First-principles data

an O vacancy near the interface of SiO2 on the polar faces of GaN, 3.6 Å into the amorphous SiO2 from interface 1, the Ga face, (0001), of GaN against SiO2, at a site bonded to 2 Si by r2SCAN (remark: one site in one model; a nearby site is lower; a lower state of another sort isn't counted; not converged with the cell's size; the same calculation in HSE06 missed its lab check) → +2/0 CTL relative to the GaN VBM 1.74 eV
near-interface O vacancy in Al2O3/GaN(0001), 2.9 Å into the amorphous Al2O3 from interface 2, the N face, (000-1), of GaN against Al2O3, at a site bonded to 3 Al by HSE06 (remark: one site in one model; a metastable level; this method missed its lab check) → +1/0 CTL relative to the GaN VBM 1.30 eV, trap level (+1/0) below E_C of GaN 1.91 eV, trap energy E_T − E_V for the +1/0 transition, with respect to the a-Al2O3 valence band 2.44 eV, E_C − E_t (+1/0, a-Al2O3) 3.00 eV